Calculated properties

We ran r²SCAN+rVV10 on the reaction SiH2(NEt2)2 → SiH2(NEt2)* + NEt2* (dissociative adsorption) on bare α-quartz SiO2(0001), closed by siloxane bridges (1.44 nm² cell) (remark: another bond may react more easily; may be largely strain) and found that its change in the cell's outward dipole (with the products adsorbed, from the surface before the step) is 0.58 e Å.